Computed values

Compound	Case	Theory	Remark	Ta 4f BE shift vs. TaF5(g) (solid from EF, gas from E_vac) [eV]
amorphous Al2O3 film with TaN(001) top and bottom electrodes	mean line of the regular Ta atoms inside the electrode in a stack	LAK ΔSCF on r2SCAN geometries	one small model of the interface; the stack has a lower, rebuilt form	-11.68